crystal, space group, method, remark, result
Li6CuCl8, "Fm-3m, no. 225", PBE, -, density of states N(E) averaged over approximately EF ± 0.4 eV 0.199 states/eV per atom; degree of spin polarisation around EF -73.03 %; maximum spin magnetic moment on a single atom 0.527 μ_B
Fe2RuNi2, I4mm, PBEsol, doubtful, density of states N(E) averaged over approximately EF ± 0.2 eV 1.017 states/eV per atom; degree of spin polarisation around EF -15.30 %; maximum spin magnetic moment on a single atom 2.621 μ_B